Calculated properties

the aqueous cleavage of the Si-N bond of Si(NH2)2F-NHSiH3 (a cluster model of silicon nitride) by NH2OH (by its O), 3 further explicit waters, etchant at 1 mol/L, associative path
functional: r2SCAN-D4/SMD//B3LYP-D4
remark: this method missed its lab check
Gibbs free energy change from the separated reactants to the product complex at 25 °C: -37.2 kJ/mol

aqueous-phase Si–Ge bond scission by OH⁻ in the Si(OSiH3)3-GeH3 model cluster for SiGe under native oxide, microsolvated by 3 extra waters, 1 mol/L etchant, associative route
functional: ωB97M-V/SMD//B3LYP-D4
remark: this method missed its lab check
Gibbs free energy change from the separated reactants to the product complex at 25 °C: -117.3 kJ/mol

In-P bond breaking by H2SO4(aq) in InP modeled as an In(OH)2(H2O)-PH2 cluster, pathway with the new ligand coordinating to the metal first, 3 additional explicit waters, preformed etchant complex at 1 mol/L
functional: ωB97M-V/SMD//B3LYP-D4
remark: this method missed its lab check; includes the metal's uptake of water; the metal may hold too few waters
Gibbs free energy change from the separated reactants to the product complex at 25 °C: -75.3 kJ/mol

aqueous cleavage of the Ge-O bond of Ge(GeH3)3-OH (a cluster model of germanium) by HF2⁻, microsolvated by 3 extra waters, 1 mol/L etchant, associative route
functional: r2SCAN-D4/SMD//B3LYP-D4
remark: this method missed its lab check
Gibbs free energy change from the separated reactants to the product complex at 25 °C: 9.1 kJ/mol

aqueous cleavage of the Si-Sb bond of SiH2(OH)-SbH2 (a cluster model of antimony-doped silicon) by F⁻, microsolvated by 3 extra waters, 1 mol/L etchant, associative route
functional: PBE0-D3(BJ)/SMD//B3LYP-D4
remark: this method missed its lab check
Gibbs free energy change from the separated reactants to the product complex at 25 °C: -22.0 kJ/mol

In-As bond breaking by H2SO4(aq) in InAs modeled as an In(OH)2(H2O)-AsH2 cluster, pathway with the new ligand coordinating to the metal first, 3 additional explicit waters, preformed etchant complex at 1 mol/L
functional: ωB97M-V/SMD//B3LYP-D4
remark: this method missed its lab check; includes the metal's uptake of water; the metal may hold too few waters
Gibbs free energy change from the separated reactants to the product complex at 25 °C: -37.0 kJ/mol

In-As bond breaking by HBr(aq) in InAs modeled as an In(OH)2(H2O)-AsH2 cluster, pathway with the new ligand coordinating to the metal first, 3 additional explicit waters, preformed etchant complex at 1 mol/L
functional: LC-ωPBE-D3(BJ)/SMD//B3LYP-D4
remark: this method missed its lab check; includes the metal's uptake of water; the metal may hold too few waters
Gibbs free energy change from the separated reactants to the product complex at 25 °C: -23.8 kJ/mol

aqueous SiCl2(OH)-Cl + H2O reaction (Si–Cl cleavage assisted by HF), microsolvated by 3 extra waters, 1 mol/L etchant, associative route
functional: DLPNO-CCSD(T)/CBS//B3LYP-D4 plus ωB97M-V/SMD solvation
remark: this method missed its lab check
Gibbs free energy change from the separated reactants to the product complex at 25 °C: -10.2 kJ/mol

Ti-O bond breaking by HCl(aq) in TiO2 modeled as a Ti(OH)3-OTi(OH)3 cluster, pathway with the new ligand coordinating to the metal first, 3 additional explicit waters, preformed etchant complex at 1 mol/L
functional: PBE0-D3(BJ)/SMD//B3LYP-D4
remark: this method missed its lab check; includes the metal's uptake of water; the metal may hold too few waters; forms with a further bridge, which can be much lower, were left out
Gibbs free energy change from the separated reactants to the product complex at 25 °C: 17.3 kJ/mol

aqueous-phase Si–N bond cleavage by H2O in the silicon nitride model cluster Si(NH2)(OH)2-NHSiH3, associative pathway in pure water, 3 extra explicit H2O
functional: LC-ωPBE-D3(BJ)/SMD//B3LYP-D4
remark: this method missed its lab check
Gibbs free energy change from the separated reactants to the product complex at 25 °C: -33.3 kJ/mol

Si-O bond-breaking reaction of the SiON model cluster SiF3-OSi(NH2)3 by acid hydrolysis with H3O⁺ as the aqueous etchant, microsolvated by 3 extra waters, 1 mol/L etchant, associative route
functional: ωB97M-V/SMD//B3LYP-D4
remark: this method missed its lab check
Gibbs free energy change from the separated reactants to the product complex at 25 °C: -24.5 kJ/mol

the aqueous cleavage of the Si-F bond of Si(OH)3-F by water (helped by NH3), 3 further explicit waters, etchant at 1 mol/L, associative path
functional: DLPNO-CCSD(T)/CBS//B3LYP-D4 plus ωB97M-V/SMD solvation
remark: this method missed its lab check
Gibbs free energy change from the separated reactants to the product complex at 25 °C: 9.2 kJ/mol

the aqueous cleavage of the Ge-Si bond of Ge(SiH3)(OH)2-SiH3 (a cluster model of SiGe) by OH⁻ with N(CH3)4⁺, 3 further explicit waters, etchant at 1 mol/L, its parts already together, associative path
functional: LC-ωPBE-D3(BJ)/SMD//B3LYP-D4
remark: this method missed its lab check
Gibbs free energy change from the separated reactants to the product complex at 25 °C: -18.0 kJ/mol

Si(NH2)(OH)2-N(SiH3)2 + H3PO4 reaction in water (Si–N bond breaking, silicon nitride cluster model), microsolvated by 3 extra waters, 1 mol/L etchant, associative route
functional: LC-ωPBE-D3(BJ)/SMD//B3LYP-D4
remark: this method missed its lab check
Gibbs free energy change from the separated reactants to the product complex at 25 °C: -20.1 kJ/mol

wet-etch step in which aqueous HF2⁻ breaks the Si(OH)2-Si bond on a Si(100)-like edge of the H-capped Si10 cage, microsolvated by 3 extra waters, 1 mol/L etchant, associative route
functional: ωB97M-V/C-PCM//B3LYP-D4
remark: this method missed its lab check
Gibbs free energy change from the separated reactants to the product complex at 25 °C: -80.3 kJ/mol

aqueous cleavage of the Si-O bond of Si(OH)2-O in the ring Si(OH)2O(SiH2O)4 (a cluster model of SiO2) by HF2⁻, microsolvated by 3 extra waters, 1 mol/L etchant, associative route
functional: LC-ωPBE-D3(BJ)/SMD//B3LYP-D4
remark: this method missed its lab check
Gibbs free energy change from the separated reactants to the product complex at 25 °C: 14.0 kJ/mol

the aqueous cleavage of the Si-O bond of SiF3-OSiH3 (a cluster model of SiO2) by HF with HCl, 3 further explicit waters, etchant at 1 mol/L, its parts already together, associative path
functional: LC-ωPBE-D3(BJ)/SMD//B3LYP-D4
remark: this method missed its lab check
Gibbs free energy change from the separated reactants to the product complex at 25 °C: 28.3 kJ/mol

the aqueous cleavage of the Si-O bond of SiF3-OSi(OH)3 (a cluster model of SiO2) by NH2OH (by its O), 3 further explicit waters, etchant at 1 mol/L, associative path
functional: ωB97M-V/C-PCM//B3LYP-D4
remark: this method missed its lab check
Gibbs free energy change from the separated reactants to the product complex at 25 °C: -2.4 kJ/mol

cleavage of the Si–N bond in the silicon nitride model cluster SiF3-NHSiH3 by aqueous HF2⁻ in the presence of NH4⁺, 1 M pre-complexed etchant, +3 explicit H2O, associative route
functional: LC-ωPBE-D3(BJ)/SMD//B3LYP-D4
remark: this method missed its lab check
Gibbs free energy change from the separated reactants to the product complex at 25 °C: -71.9 kJ/mol

the aqueous cleavage of the Si-N bond of Si(NH2)2F-N(SiH3)2 (a cluster model of silicon nitride) by water (helped by H3PO4), 3 further explicit waters, etchant at 1 mol/L, associative path
functional: ωB97M-V/SMD//B3LYP-D4
remark: this method missed its lab check
Gibbs free energy change from the separated reactants to the product complex at 25 °C: -79.5 kJ/mol

Al–O bond cleavage by HCl in the aluminum silicate cluster model Al(OH)2(H2O)-OSi(OH)3 in aqueous solution, pathway with the new ligand coordinating to the metal first, 3 additional explicit waters, preformed etchant complex at 1 mol/L
functional: r2SCAN-D4/SMD//B3LYP-D4
remark: this method missed its lab check; includes the metal's uptake of water; the metal may hold too few waters; forms with a further bridge, which can be much lower, were left out
Gibbs free energy change from the separated reactants to the product complex at 25 °C: -12.5 kJ/mol

splitting of SiF3–CH3 (a cluster mimicking low-k organosilica) at the Si–C bond by HF under aqueous conditions, microsolvated by 6 extra waters, 1 mol/L etchant, associative route
functional: ωB97M-V/C-PCM//B3LYP-D4
remark: this method missed its lab check
Gibbs free energy change from the separated reactants to the product complex at 25 °C: -65.5 kJ/mol

aqueous Ge–O cleavage of Ge(OH)3-OH by the HF/H3O⁺ pair, 1 M pre-complexed etchant, +3 explicit H2O, associative route
functional: LC-ωPBE-D3(BJ)/SMD//B3LYP-D4
remark: this method missed its lab check
Gibbs free energy change from the separated reactants to the product complex at 25 °C: 19.1 kJ/mol

HF2⁻-mediated Si–O bond breaking with NH4⁺ participation in the SiO2 model compound Si(OSiH3)3-OH in water, 1 M pre-complexed etchant, +3 explicit H2O, associative route
functional: ωB97M-V/SMD//B3LYP-D4
remark: this method missed its lab check
Gibbs free energy change from the separated reactants to the product complex at 25 °C: -0.6 kJ/mol